DFT results

r2SCAN meta-GGA predicts that Nb4SiSe8 (R3m) has a density of states effective mass for electrons of 1.8 mₑ, an effective density of states in the conduction band at 300 K of 6e+19 cm⁻³, an energy offset of the next same-spin conduction band of 0.31 eV, a hole effective mass mh* of 5.1 mₑ, a valence-band density-of-states effective mass of 8.2 mₑ and a valence band effective density of states Nv at 300 K of 5.8e+20 cm⁻³.

r2SCAN meta-GGA gives YTm3Li4Se8 (R-3m) a density of states effective mass for electrons of 1.0 mₑ, an effective density of states in the conduction band at 300 K of 2.6e+19 cm⁻³, a spacing of the two lowest CBs of 0.00 eV, a hole effective mass mh* of 0.78 mₑ, a valence-band density-of-states effective mass of 2.3 mₑ and a valence band effective density of states Nv at 300 K of 8.5e+19 cm⁻³.

r2SCAN meta-GGA gives CaMo2O7 (P21) a density of states effective mass for electrons of 13 mₑ, an effective density of states in the conduction band at 300 K of 1.2e+21 cm⁻³, a spacing of the two lowest CBs of 0.00 eV, a valence-band density-of-states effective mass of 28 mₑ, a valence band effective density of states Nv at 300 K of 3.8e+21 cm⁻³ and a valence-band separation Ev1 − Ev2 of 0.00 eV.

r2SCAN meta-GGA predicts that KPbIF2 (Cmcm) has a density of states effective mass for electrons of 0.94 mₑ, an effective density of states in the conduction band at 300 K of 2.3e+19 cm⁻³, a spacing of the two lowest CBs of 0.56 eV, a hole effective mass mh* of 1.1 mₑ, a valence-band density-of-states effective mass of 6.1 mₑ and a valence band effective density of states Nv at 300 K of 3.8e+20 cm⁻³.

r2SCAN meta-GGA gives AgBiCr2O8 (I-4) a density of states effective mass for electrons of 6.1 mₑ, an effective density of states in the conduction band at 300 K of 3.8e+20 cm⁻³, a spacing of the two lowest CBs of 0.36 eV, a hole effective mass mh* of 7.0 mₑ, a valence-band density-of-states effective mass of 18 mₑ and a valence band effective density of states Nv at 300 K of 1.9e+21 cm⁻³.

r2SCAN+rVV10 predicts that AgLaSrS3 (Cmcm) has a density of states effective mass for electrons of 1.1 mₑ, an effective density of states in the conduction band at 300 K of 2.7e+19 cm⁻³, a spacing of the two lowest CBs of 0.19 eV, a hole effective mass mh* of 1.5 mₑ, a valence-band density-of-states effective mass of 1.9 mₑ and a valence band effective density of states Nv at 300 K of 6.7e+19 cm⁻³.

r2SCAN+rVV10 gives Rb3Mg2I2Br5 (I4/mmm) a density of states effective mass for electrons of 0.49 mₑ, an effective density of states in the conduction band at 300 K of 8.5e+18 cm⁻³, a spacing of the two lowest CBs of 0.90 eV, a hole effective mass mh* of 2.5 mₑ, a valence-band density-of-states effective mass of 3.9 mₑ and a valence band effective density of states Nv at 300 K of 1.9e+20 cm⁻³.

r2SCAN meta-GGA predicts that Li4SiO4 (Cmcm) has a density of states effective mass for electrons of 0.63 mₑ, an effective density of states in the conduction band at 300 K of 1.3e+19 cm⁻³, a spacing of the two lowest CBs of 1.85 eV, a hole effective mass mh* of 4.5 mₑ, a valence-band density-of-states effective mass of 6.0 mₑ and a valence band effective density of states Nv at 300 K of 3.7e+20 cm⁻³.

r2SCAN+rVV10 predicts that NbTl2O3F (I4mm) has a density of states effective mass for electrons of 1.5 mₑ, an effective density of states in the conduction band at 300 K of 4.7e+19 cm⁻³, a spacing of the two lowest CBs of 1.29 eV, a hole effective mass mh* of 1.0 mₑ, a valence-band density-of-states effective mass of 4.0 mₑ and a valence band effective density of states Nv at 300 K of 2e+20 cm⁻³.

r2SCAN meta-GGA gives Pu4Al4O11 (Pm) a density of states effective mass for electrons of 6.4 mₑ, an effective density of states in the conduction band at 300 K of 4.1e+20 cm⁻³, an energy offset of the next same-spin conduction band of 0.01 eV, a separation between the spin-up and spin-down conduction band minima of 0.02 eV, a hole effective mass mh* of 1.9 mₑ and a valence-band density-of-states effective mass of 1.8 mₑ.

r2SCAN meta-GGA predicts that Na2HoSbS4 (P2/m) has a density of states effective mass for electrons of 0.71 mₑ, an effective density of states in the conduction band at 300 K of 1.5e+19 cm⁻³, a spacing of the two lowest CBs of 0.55 eV, a hole effective mass mh* of 0.59 mₑ, a valence-band density-of-states effective mass of 0.89 mₑ and a valence band effective density of states Nv at 300 K of 2.1e+19 cm⁻³.

r2SCAN+rVV10 gives TlNa2Br5 (Cmcm) a density of states effective mass for electrons of 0.46 mₑ, an effective density of states in the conduction band at 300 K of 7.7e+18 cm⁻³, a spacing of the two lowest CBs of 0.60 eV, a hole effective mass mh* of 0.76 mₑ, a valence-band density-of-states effective mass of 3.1 mₑ and a valence band effective density of states Nv at 300 K of 1.3e+20 cm⁻³.

r2SCAN meta-GGA gives Hf3Pt4Bi4 (I-42m) a density of states effective mass for electrons of 0.29 mₑ, an effective density of states in the conduction band at 300 K of 4e+18 cm⁻³, a spacing of the two lowest CBs of 0.68 eV, a hole effective mass mh* of 0.43 mₑ, a valence-band density-of-states effective mass of 1.5 mₑ and a valence band effective density of states Nv at 300 K of 4.6e+19 cm⁻³.

r2SCAN+rVV10 gives C14H14Cl2CuN2 (P-1) a density of states effective mass for electrons of 15 mₑ, an effective density of states in the conduction band at 300 K of 1.5e+21 cm⁻³, an energy offset of the next same-spin conduction band of 0.00 eV, a hole effective mass mh* of 4.4 mₑ, a valence-band density-of-states effective mass of 4.8 mₑ and a valence band effective density of states Nv at 300 K of 2.6e+20 cm⁻³.

r2SCAN meta-GGA predicts that Mo2AgLaO8 (I-4) has a density of states effective mass for electrons of 3.4 mₑ, an effective density of states in the conduction band at 300 K of 1.6e+20 cm⁻³, a spacing of the two lowest CBs of 0.17 eV, a hole effective mass mh* of 11 mₑ, a valence-band density-of-states effective mass of 16 mₑ and a valence band effective density of states Nv at 300 K of 1.6e+21 cm⁻³.

r2SCAN meta-GGA predicts that AcHgK2F8 (P-1) has a density of states effective mass for electrons of 10 mₑ, an effective density of states in the conduction band at 300 K of 8.5e+20 cm⁻³, an energy offset of the next same-spin conduction band of 3.92 eV, a separation between the spin-up and spin-down conduction band minima of 3.73 eV, a hole effective mass mh* of 38 mₑ and a valence-band density-of-states effective mass of 13 mₑ.

r2SCAN meta-GGA gives BiSF (P63mc) a density of states effective mass for electrons of 1.2 mₑ, an effective density of states in the conduction band at 300 K of 3.5e+19 cm⁻³, a spacing of the two lowest CBs of 0.00 eV, a hole effective mass mh* of 0.82 mₑ, a valence-band density-of-states effective mass of 2.9 mₑ and a valence band effective density of states Nv at 300 K of 1.3e+20 cm⁻³.

r2SCAN+rVV10 predicts that UMgBa2S6 (P21/c) has a density of states effective mass for electrons of 37 mₑ, an effective density of states in the conduction band at 300 K of 5.5e+21 cm⁻³, a spacing of the two lowest CBs of 0.00 eV, a hole effective mass mh* of 2.3 mₑ, a valence-band density-of-states effective mass of 5.6 mₑ and a valence band effective density of states Nv at 300 K of 3.3e+20 cm⁻³.

r2SCAN+rVV10 predicts that Rb2LiScCl6 (Fm-3m) has a density of states effective mass for electrons of 10 mₑ, an effective density of states in the conduction band at 300 K of 8.2e+20 cm⁻³, a spacing of the two lowest CBs of 0.00 eV, a hole effective mass mh* of 1.8 mₑ, a valence-band density-of-states effective mass of 7.3 mₑ and a valence band effective density of states Nv at 300 K of 4.9e+20 cm⁻³.

r2SCAN meta-GGA gives PaBeSrN3 (P21/m) a density of states effective mass for electrons of 3.3 mₑ, an effective density of states in the conduction band at 300 K of 1.5e+20 cm⁻³, a spacing of the two lowest CBs of 0.10 eV, a hole effective mass mh* of 1.5 mₑ, a valence-band density-of-states effective mass of 3.4 mₑ and a valence band effective density of states Nv at 300 K of 1.6e+20 cm⁻³.

r2SCAN+U predicts that NiTlAsO4 (R-3) has a density of states effective mass for electrons of 1.8 mₑ, an effective density of states in the conduction band at 300 K of 5.9e+19 cm⁻³, an energy offset of the next same-spin conduction band of 0.01 eV, a hole effective mass mh* of 5.3 mₑ, a valence-band density-of-states effective mass of 7.1 mₑ and a valence band effective density of states Nv at 300 K of 4.8e+20 cm⁻³.

r2SCAN+rVV10 gives C11H13N3O8 (P-1) a density of states effective mass for electrons of 7.1 mₑ, an effective density of states in the conduction band at 300 K of 4.8e+20 cm⁻³, a spacing of the two lowest CBs of 0.12 eV, a hole effective mass mh* of 4.1 mₑ, a valence-band density-of-states effective mass of 5.7 mₑ and a valence band effective density of states Nv at 300 K of 3.4e+20 cm⁻³.

r2SCAN meta-GGA predicts that TiCr2S4 (Cm) has a density of states effective mass for electrons of 7.0 mₑ, an effective density of states in the conduction band at 300 K of 4.6e+20 cm⁻³, an energy offset of the next same-spin conduction band of 0.07 eV, a hole effective mass mh* of 0.89 mₑ, a valence-band density-of-states effective mass of 0.90 mₑ and a valence band effective density of states Nv at 300 K of 2.1e+19 cm⁻³.

r2SCAN meta-GGA predicts that UO2Br2 (Pnma) has a density of states effective mass for electrons of 29 mₑ, an effective density of states in the conduction band at 300 K of 3.9e+21 cm⁻³, a spacing of the two lowest CBs of 0.00 eV, a hole effective mass mh* of 1.3 mₑ, a valence-band density-of-states effective mass of 1.8 mₑ and a valence band effective density of states Nv at 300 K of 5.8e+19 cm⁻³.